bare rutile SnO₂(110), ordered monolayer of the thiol C7H8S (R-SH → RS* + H*, R = benzyl, H* on a surface anion), 3.11 molecules per nm², 2 per cell | r2SCAN+rVV10 on rev-vdW-DF2 geometries (remark: this kind of calculation missed its lab check; sensitive to the slab's thickness; such changes were mostly too negative) | work function change upon coating (vacuum level shift, no band bending) -1.31 eV
bare NiAl(110), ordered monolayer of the phosphonic acid C12H27O3P (R-PO(OH)2 → RPO3* + H2, R = dodecyl), 4.33 molecules per nm², 1 per cell | BEEF-vdW on rev-vdW-DF2 geometries (remark: this kind of calculation missed its lab check; such changes were mostly too negative) | work function shift ΔΦ on coating -1.94 eV
bare tetragonal SrTiO3(001), TiO2-ended, ordered monolayer of the amine C8H19N (R-NH2 → RNH2*, R = octyl), 4.95 molecules per nm², 3 per cell | r2SCAN+rVV10 on rev-vdW-DF2 geometries (remark: this kind of calculation missed its lab check; such changes were mostly too negative) | work function change upon coating (vacuum level shift, no band bending) -2.88 eV
hydroxylated alpha-phase Al₂O₃ (11̄02) carrying terminal OH at 4.1 nm⁻² and bridging OH at 4.1 nm⁻², ordered monolayer of the aminosilane C14H16F17NSi (O-H* + R-SiMe2(NMe2) → O-SiMe2R* + HNMe2, R = 1H,1H,2H,2H-perfluorodecyl), 2.05 molecules per nm², 1 per cell | rev-vdW-DF2 (remark: this kind of calculation missed its lab check; such changes were mostly too negative) | work function change upon coating (vacuum level shift, no band bending) 0.51 eV